Calculated properties

Compound  System  Method  Remark  Result
OH-terminated amorphous HfO<sub>2</sub> (6.7 OH nm⁻²)  reaction O-H* + HfCp(OMe)3 → O-Hf(OMe)3* + CpH (HfCp(OMe)3 = (cyclopentadienyl)trimethoxohafnium) at a full inhibitor layer of aniline (bound by aniline + OH* → C6H6N* + H2O; 4.2 per nm²), 1.19 nm² periodic slab, gas held at 10 Pa  transition-state theory on rev-vdW-DF2//r²SCAN+rVV10  not checked against measurements; from a constrained structure, not a true saddle; one patch of a glass that a learned potential made; with estimated vibrations  log10 of the rate constant of the reaction from the adsorbed state in s⁻¹ (250 °C) -27.8
clean TiN(100) surface  reaction [C4H11Si]* + Ru(tmm)(CO)3 → [C4H11Si]Ru(tmm)(CO)2* + CO (Ru(tmm)(CO)3 = tricarbonyl(trimethylenemethane)ruthenium) at a full inhibitor layer of butylsilane (bound by SiH3(nBu) → SiC4H11* + ½ H2; 5.6 per nm²), less one molecule per cell,, 1.78 nm² periodic slab, gas held at 10 Pa  transition-state theory on r²SCAN+rVV10  not checked against measurements; from a constrained structure, not a true saddle; with estimated vibrations  log10 of the prefactor of the reaction from the adsorbed state in s⁻¹ (250 °C) 11.3; log10 of the rate constant of the reaction from the adsorbed state in s⁻¹ (250 °C) -32.3
W(110), with half a layer of O in threefold hollows (2×1)  tetrakis(dimethylamido)hafnium adsorbed on a full inhibitor layer of aniline (bound by aniline → C6H6N* + ½ H2; 3.5 per nm²), 1.70 nm² cell, gas at 10 Pa  transition-state theory on rev-vdW-DF2//r²SCAN+rVV10  not checked against measurements; with estimated vibrations  log10 of the equilibrium fractional coverage by the intact molecule, ignoring reactions (250 °C) -11.0
a-SiO<sub>2</sub> at 4.1 OH nm⁻² with surface-bound O-Ru(EtCp)* from the Ru(EtCp)(pyrrolyl) + O-H* ligand-exchange step with pyrrole elimination  H2 adsorbed, lateral cell area: 1.45 nm²  r²SCAN+rVV10  one patch of a glass that a learned potential made; the precursor's own reaction is doubtful; the slab has a lower form  shortest distance from the molecule's H to the surface's Ru 1.74 Å; elongation of the molecule's most stretched H-H bond on adsorption 15 %; net Bader charge of the adsorbed molecule -0.02 e
bare Cu(111)  reaction [C4H11O3Si]H* + Ru(EtCp)2 → [C4H11O3Si]Ru(EtCp)* + EtCpH (Ru(EtCp)2 = bis(ethylcyclopentadienyl)ruthenium) at a full inhibitor layer of butyltrihydroxysilane (bound by Si(nBu)(OH)3 → SiC4H11O3* + ½ H2; 5.4 per nm²), 1.48 nm² cell, gas at 10 Pa  transition-state theory on rev-vdW-DF2//r²SCAN+rVV10  not checked against measurements; from a constrained structure, not a true saddle; the final products' energy is unknown; the reference layer relaxed to a lower form; with estimated vibrations  log10 of the net rate per site in s⁻¹, ignoring competing reactions (150 °C) -76.7; log10 of the net rate per site in s⁻¹, ignoring competing reactions (250 °C) -62.1; log10 of the net rate per site in s⁻¹, ignoring competing reactions (350 °C) -52.2
bare Ru(0001) surface  reaction Hf(NEtMe)4 → Hf(NEtMe)3* + NEtMe* (Hf(NEtMe)4 = tetrakis(ethylmethylamido)hafnium) at a full inhibitor layer of pyridine (bound by pyridine → pyridine*; 2.5 per nm²), lateral cell area: 1.57 nm²  optB88-vdW//r²SCAN+rVV10  not checked against measurements; an unconfirmed saddle; the inhibitors move aside, over an unknown barrier  activation barrier (from the adsorbed state) 1.23 eV